Computed values

monoclinic CsF₁₃Sb₄ (space group No. 5) by HSE06 -> calculated band gap 6.07 eV